formula & symmetry & system & method & remark & result \\
\hline
NbFe$_4$Rh & F-43m & FM configuration & HSE & - & maximum spin magnetic moment on a single atom 2.762 Bohr magnetons \\
HfPdMnGa & F-43m & - & r²SCAN & - & heat of formation -0.29 eV/atom \\
Mg$_2$GdLi & I4/mmm & - & PET-OMat-S (machine-learned potential) & doubtful & heat of formation 0.02 eV/atom \\
ordered TiVS$_{0.5}$Se$_{3.5}$ & P3m1 & lattice parameters set to Ti$_2$Mo$_2$SSe$_7$ values & SOGGA & - & theoretical band gap E$_g$ 0.00 eV \\
Cs2CdPbO4 & P1 & - & TASK & - & theoretical band gap E$_g$ 1.45 eV \\
ZrTi$_2$S$_3$Se$_3$ & Cm & - & rev-vdW-DF2 & - & heat of formation -1.36 eV/atom \\
pyrochlore In$_2$Si$_2$O$_7$ & - & pressure: 5 GPa & GGA-PBEsol & - & harmonic mean of the directional hole effective masses 1.576 m₀ \\
LiMgFeO3 & Imm2 & +0.75% uniaxial strain along [001] & r²SCAN & - & electron effective mass 3.35 m₀ \\
Rh$_4$Zn$_3$As & I4/mmm & - & PET-MAD-S 1.6 (machine-learned potential) & - & G$_{VRH}$ 78.23 GPa; VRH Young's modulus 203.8 GPa; single-crystal elastic constant C11 286.9 GPa; single-crystal elastic constant C12 105.5 GPa; single-crystal elastic constant C13 125.3 GPa; single-crystal elastic constant C33 261.4 GPa \\
MnIr$_2$Zn & Fm-3m & - & DFT-LDA & not the ground state & density of electronic states g(E) within roughly 0.2 eV on either side of the Fermi level 0.666 states/eV per atom; mean Fermi speed 2.744 10⁵ m/s; spin polarization near E$_F$ 89.36 %; maximum spin magnetic moment on a single atom 2.798 Bohr magnetons \\
NaCdF$_3$ & Pm-3m & - & HSE & - & theoretical band gap E$_g$ 4.50 eV \\
FeTiAs & P-62m & - & GGA-PBEsol & - & heat of formation -0.33 eV/atom \\
Ti$_2$BiAs & R-3m & - & PET-MAD-S 1.6 (machine-learned potential) & - & lowest q = 0 optical phonon frequency ν$_{opt}$ (minus sign if imaginary) 102.3 cm⁻¹ \\
ordered CuIn$_{0.5}$Ga$_{0.5}$S$_2$ & I-42m & - & LDA (VWN) & - & theoretical E$_g$ (direct) 0.150 eV \\
Ti$_7$Sn & I4/mmm & - & MACE-MPA-0 (machine-learned potential) & - & G$_{VRH}$ 31.29 GPa; VRH Young's modulus 85.19 GPa; single-crystal elastic constant C11 155.4 GPa; single-crystal elastic constant C12 49.50 GPa; single-crystal elastic constant C13 96.73 GPa; single-crystal elastic constant C33 129.9 GPa \\
AsSb$_2$Se$_4$ & R-3m & - & optB86b-vdW & doubtful: it includes the strain energy of another functional's geometry & heat of formation -0.14 eV/atom \\
C$_{10}$H$_8$N$_2$S & P-1 & pressure: 3 GPa & r2SCAN+D3(BJ) & - & electron effective mass 2.35 m₀ \\
YF$_3$ & Pmmn & - & HSE & - & theoretical E$_g$ (direct) 9.257 eV \\
PdAl$_2$Br$_4$Cl$_2$ & I4/mmm & lattice parameters set to PdTl$_2$Br$_4$Cl$_2$ values & GGA-PBEsol & - & ⟨d$_{NN}$⟩ 2.649 Å; ⟨d$_{NN}$⟩ (Al site, 12-fold coordination) 3.518 Å \\
Nb5Pd & Cmmm & - & WC & - & density of electronic states g(E) within roughly 0.2 eV on either side of the Fermi level 0.855 states/eV per atom \\
SiNH$_6$F & R3m & pressure: 1 GPa & B3PW91 & - & theoretical E$_g$ (direct) 7.033 eV; median of the optical transition energies 12.54 eV \\
ordered InP$_{0.6}$As$_{0.4}$ & C2 & - & PET-OMat-S (machine-learned potential) & without LO-TO splitting & maximum zone-center phonon frequency (no LO-TO splitting) 311 cm⁻¹ \\
Nb$_4$Mo$_3$Ni$_2$ & P-3m1 & uniaxial strain ε = -2.25% along [1-100] & HISS & - & density of electronic states g(E) within roughly 0.2 eV on either side of the Fermi level 0.578 states/eV per atom; E(ε) − E(0) 5.532 meV atom⁻¹; longitudinal stress in uniaxial tension (+) or compression (−) -5.043 GPa \\
Ba$_2$PbTe$_3$ & P-3m1 & -1% biaxial strain parallel to (0001) & GGA-PBEsol & - & harmonic mean of the directional hole effective masses 0.454 m₀; E(ε) − E(0) 1.169 meV atom⁻¹; ⟨σ$_∥$⟩ (tension positive) -0.455 GPa \\